Calculated properties

Task: estimate the DFT-LDA result for an As_Se center (next to 3 Ti) in TiMoS2Se2 (P3m1) (1-in-8 replacement).
Answer: density of states within about 0.4 eV of the Fermi energy 0.375 states/eV per atom

Q: What does GGA-PBEsol give for Mn2NiCuSb2 (P-4m2)?
A: The density of states within about 0.4 eV of the Fermi energy is 0.389 states/eV per atom, the spin polarization near the Fermi level is -4.89 % and the max. atomic spin moment m_s is 3.811 Bohr magnetons.

Task: estimate the r²SCAN+D3(BJ)-ATM result for a Cu_Ag center (next to 12 Ag) in Ag3Al4 (I4/mmm) (1-in-15 replacement).
Answer: density of states within about 0.4 eV of the Fermi energy 0.286 states/eV per atom

Task: estimate the GGA-PBEsol result for YbTlSSe (R3m).
Answer: density of states within about 0.4 eV of the Fermi energy 1.316 states/eV per atom

Q: What does GGA-PBEsol give for a neutral P vacancy in SnCuPF (P4/mmm) (32-atom cell)?
A: The density of states within about 0.4 eV of the Fermi energy is 0.173 states/eV per atom.

Task: estimate the WC result for a neutral Ta_Zr center in ordered Hf0.5Zr0.5TaSi2 (Pmm2) (supercell size: 32 atoms).
Answer: density of states within about 0.4 eV of the Fermi energy 0.476 states/eV per atom

Task: estimate the GGA-PBE result for a neutral N vacancy (next to 4 Hf and 2 Zr) in HfZrN2 (P-1) (32-atom cell).
Answer: density of states within about 0.4 eV of the Fermi energy 0.329 states/eV per atom

Task: estimate the revTPSS result for Ag2Cu2Al (R3m).
Answer: density of states within about 0.4 eV of the Fermi energy 0.285 states/eV per atom

Task: estimate the DFT-LDA result for L11 NiCu (R-3m).
Answer: density of states within about 0.4 eV of the Fermi energy 1.134 states/eV per atom

Task: estimate the DFT-LDA result for ZrNbC2 (R-3m).
Answer: density of states within about 0.4 eV of the Fermi energy 0.306 states/eV per atom

Q: What does GGA-PBEsol give for ordered Ta0.5Nb0.5N (P3m1)?
A: The density of states within about 0.4 eV of the Fermi energy is 0.191 states/eV per atom.

Task: estimate the GGA-PBE result for a neutral O interstitial in MoN (P63/mmc) (32-atom cell).
Answer: density of states within about 0.4 eV of the Fermi energy 0.362 states/eV per atom

Q: What does GGA-PBE give for body-centered cubic tantalum?
A: The density of states within about 0.4 eV of the Fermi energy is 1.307 states/eV per atom, the Hill shear modulus is 63.47 GPa, the Young's modulus (Voigt–Reuss–Hill average) is 171.9 GPa, the stiffness matrix element C11 is 265.1 GPa, the stiffness matrix element C12 is 162.0 GPa and the stiffness matrix element C44 is 72.93 GPa.
Experimentally, it has a shear modulus of 69.2 GPa (bcc, polycrystal, 298 K), a Young's modulus of 186 GPa (bulk), a C11 of 267 GPa (bcc), a C12 of 158 GPa (bcc, single crystal) and a C44 of 81.8 GPa (single crystal, 298 K).

Task: estimate the r²SCAN result for a Li_Ag center (site 4 of 4) in Ag9In2Sn (P2/m) (1-in-18 replacement).
Answer: density of states within about 0.4 eV of the Fermi energy 0.280 states/eV per atom

Q: What does LAK give for a neutral Sr_i center in ordered Ba0.2Sr0.8 (R-3m) (supercell size: 35 atoms)?
A: The density of states within about 0.4 eV of the Fermi energy is 1.120 states/eV per atom.

Q: What does GGA-PBEsol give for a neutral Au_Sn center in AuSn (Cmcm) (32-atom simulation cell, -1.5% equibiaxial strain parallel to (11-20))?
A: The density of states within about 0.4 eV of the Fermi energy is 0.363 states/eV per atom.

Q: What does GGA-PBE give for a Cd_Al center in B20 PtAl (P213) (1-in-16 replacement) (remark: doubtful)?
A: The density of states within about 0.4 eV of the Fermi energy is 0.249 states/eV per atom.

Q: What does LAK give for Hf5CPN3 (Cm)?
A: The density of states within about 0.4 eV of the Fermi energy is 0.283 states/eV per atom.

Q: What does DFT-LDA give for Al4NAs2Sb (Pmm2)?
A: The density of states within about 0.4 eV of the Fermi energy is 0.094 states/eV per atom.

Task: estimate the r²SCAN+D3(BJ) result for Ta4C3Si (P63/mmc).
Answer: density of states within about 0.4 eV of the Fermi energy 0.342 states/eV per atom

Task: estimate the DFT-LDA result for 3R-niobium disulfide.
Answer: density of states within about 0.4 eV of the Fermi energy 0.706 states/eV per atom

Task: estimate the optB88-vdW result for Sb substituting for Mo in VMoN2 (P-6m2) (1 in 8) (remark: doubtful: the average over energy may be far from the value at the Fermi level itself, and can even change the other way).
Answer: density of states within about 0.4 eV of the Fermi energy 0.522 states/eV per atom

Q: What does r²SCAN give for Ni2MnAl (P4/mmm)?
A: The density of states within about 0.4 eV of the Fermi energy is 0.344 states/eV per atom, the spin polarization near the Fermi level is -17.63 % and the max. atomic spin moment m_s is 3.611 Bohr magnetons.

Q: What does DFT-LDA give for NbSiC2 (P63mc)?
A: The density of states within about 0.4 eV of the Fermi energy is 0.401 states/eV per atom.